Simulation summary

When Au2Y2TbAs4 (C2/m, #12) is calculated with r2SCAN, the volume is 23.0 Å³ per atom. When GaNbSi (Fdd2, #43) is calculated with r2SCAN, the volume is 15.5 Å³ per atom. We ran r2SCAN on Sn2Ir2LiGe2 (Cmce, #64) and found that its volume is 17.0 Å³ per atom. When TiCdNa2Se4 (Pc, #7) is calculated with HSE06, the calculated band gap is 2.49 eV. We ran r2SCAN on ThPd12Ac3S16 (Fm-3, #202) and found that its bulk modulus is 106 GPa. We ran r2SCAN on La31SnO32Se8S16 (Pmm2) and found that its formation energy is -3.07 eV per atom. When AlFe3Sc2(10-11) surface (P6_3/mmc, #194) is calculated with r2SCAN, the surface energy is 1.96 J/m². We ran the study of a defect in HSE06 (with r2SCAN+rVV10's lattice and size correction) on Tc on Mo's site in Na2MoO4 (Fd-3m) and found that its dopant donor level below the conduction-band bottom, by HSE06 is 2.94 eV, its defect's acceptor level by HSE06, above the valence-band top is 4.88 eV and its defect's deepest level by HSE06, from the nearer band edge is 2.94 eV. We ran HSEsol on Ca2LaYGa2O8 (P21/m) and found that its volume is 14.4 Å³ per atom. When a neutral O vacancy in Pd2Sc2O7 (Fd-3m) is calculated with r2SCAN, the change of the net moment by a vacancy is 0.00 μB. When LaBaH2OI (P4/nmm, #129) is calculated with r2SCAN+rVV10, the calculated band gap is 3.24 eV. When Pd3Te (I4/mmm) is calculated with r2SCAN, the formation energy is -0.19 eV per atom.